## Pd-Ni compound PdNi (space group P-6m2, No. 187), neutral missing palladium atom (V<sub>Pd</sub>), 36-atom supercell, Ni-rich conditions
SCAN results
remark: doubtful: it includes the strain energy of another functional's geometry
energy of formation: -0.66 eV

## WMoSSe<sub>3</sub> (space group Cm, No. 8), neutral selenium interstitial (Se<sub>i</sub>), 24-atom supercell, referenced to the pure elements
PBE+D3(BJ) results
energy of formation: 3.22 eV

## calcium zinc bismuth fluoride CaZnBiF (space group P4/nmm, No. 129), neutral bismuth interstitial (Bi<sub>i</sub>), 32-atom supercell, referenced to the pure elements
DFT (PBEsol) results
remark: doubtful
energy of formation: 2.67 eV

## ScAl (space group R-3m), neutral Sc-on-Al antisite, under +4.5% of biaxial strain in the (111) plane, 32-atom cell, Sc-rich
DFT (PBEsol) results
energy of formation: -0.23 eV

## SnGeSi<sub>3</sub> (space group R3m, No. 160), neutral missing silicon atom (V<sub>Si</sub>) (site 5 of 6), 30-atom supercell, referenced to the pure elements
DFT (r2SCAN) results
remark: doubtful: it includes the strain energy of another functional's geometry
energy of formation: 3.60 eV

## WMoS<sub>3</sub>Se (space group P3m1, No. 156), neutral sulfur on the selenium site (S<sub>Se</sub>), 24-atom supercell, referenced to the pure elements
PBE+D3(BJ) results
energy of formation: -0.56 eV

## cobalt nickel silicide Co<sub>2</sub>NiSi<sub>6</sub> (space group P-3m1, No. 164), neutral missing cobalt atom (V<sub>Co</sub>), 36-atom supercell, referenced to the pure elements
DFT (PBE) results
energy of formation: 2.58 eV

## scandium indium aluminum nitride ScIn<sub>2</sub>AlN<sub>4</sub> (space group Cmmm, No. 65), neutral nitrogen interstitial (N<sub>i</sub>), 32-atom supercell, referenced to the pure elements
DFT (PBEsol) results
energy of formation: 2.88 eV

## TiSiO<sub>4</sub> (space group Pnc2, No. 30), neutral missing titanium atom (V<sub>Ti</sub>), 24-atom supercell, referenced to the pure elements
WC results
energy of formation: 14.76 eV

## Al<sub>5</sub>P<sub>2</sub>As<sub>3</sub> (space group R3m, No. 160), neutral lithium interstitial (Li<sub>i</sub>), 40-atom supercell, referenced to the pure elements
SevenNet-l3i5 (machine-learned potential) results
energy of formation: -0.16 eV

## Si<sub>2</sub>SnGe (space group Pmm2, No. 25), neutral hydrogen interstitial (H<sub>i</sub>), 24-atom supercell, referenced to the pure elements
PET-OMAD-S (machine-learned potential) results
energy of formation: 0.82 eV

## HfSiC<sub>2</sub> (space group P3m1, No. 156), neutral missing carbon atom (V<sub>C</sub>) (site 3 of 6), 36-atom supercell, referenced to the pure elements
DFT (PBEsol) results
energy of formation: 1.59 eV

## MoGeSi (space group I4mm, No. 107), neutral missing germanium atom (V<sub>Ge</sub>), 27-atom supercell, referenced to the pure elements
SevenNet-0 (machine-learned potential) results
energy of formation: 0.63 eV

## Ge<sub>5</sub>SiN<sub>8</sub> (space group Pm, No. 6), neutral missing nitrogen atom (V<sub>N</sub>) (site 7 of 8), 28-atom supercell, referenced to the pure elements
DFT (PBEsol) results
energy of formation: 2.55 eV

## ZrTaSi2 (space group R-3m), neutral H interstitial, 28-atom cell, from the pure elements
PET-OMAD-S (machine-learned potential) results
energy of formation: 0.28 eV

## Mg<sub>3</sub>Cd<sub>3</sub>S<sub>3</sub>Te<sub>2</sub>Se (space group P31m, No. 157), neutral tellurium on the sulfur site (Te<sub>S</sub>), 36-atom supercell, referenced to the pure elements
DFT (PBE) results
energy of formation: 0.61 eV